First-principles data

| formula | symmetry | method | result |
|---|---|---|---|
| C7H9NO2S | P1 | r²SCAN+rVV10 | H–N nearest-neighbor distance 1.02 Å; C–H nearest-neighbor distance 1.08 Å; NN C–C separation 1.39 Å; O–S nearest-neighbor distance 1.44 Å |
| Th4SiPTe2 | P2/m | r²SCAN+rVV10 | Th–P nearest-neighbor distance 2.88 Å; Th–Si nearest-neighbor distance 2.91 Å; Th–Te nearest-neighbor distance 3.25 Å |
| Eu3WO6Cl3 | P63/m | DFT (r2SCAN) | W–O nearest-neighbor distance 1.92 Å; Eu–O nearest-neighbor distance 2.36 Å; Eu–Cl nearest-neighbor distance 2.91 Å |
| La5Pd5Ag2 | C2/m | DFT (r2SCAN) | Pd–Ag nearest-neighbor distance 2.74 Å; NN Pd–Pd separation 2.76 Å; La–Pd nearest-neighbor distance 2.97 Å |